Calculated properties

compound; symmetry; case; method; result
Ti4Zn2N; Fd-3m; -; r2SCAN meta-GGA; formation energy per atom -0.71 eV atom⁻¹
PtRb2C2; P-3m1; -; HSE06 hybrid DFT; computed minimum direct band gap 1.79 eV
CaGe2O5; Pbam; -; HSE06 hybrid DFT; formation energy per atom -2.14 eV atom⁻¹
Zr4CuS8; P3m1; -; r2SCAN meta-GGA; formation energy per atom -1.64 eV atom⁻¹
AlAsO3; Pnma; -; r²SCAN+rVV10; volume 9.8 Å^3/atom
rock-salt TaN; -; -; r2SCAN meta-GGA; "rms Fermi velocity 11.00 10⁵ m/s; ωp (E ∥ a) 10.51 eV; plasma frequency along the b axis 10.51 eV; c-axis plasma frequency 10.51 eV"
Hf2NbSi2; P4/mbm; (221) surface; r2SCAN meta-GGA; surface energy per unit area 2.38 J m⁻²
Y3Se4; C2/m; -; r²SCAN+rVV10; "ρ 5.21 g/cm^3; formation energy ΔEcp relative to the most competing phases 38 meV atom⁻¹; cohesive energy (E_coh) 5.55 eV atom⁻¹; total DOS at the Fermi energy 0.21 per eV per atom"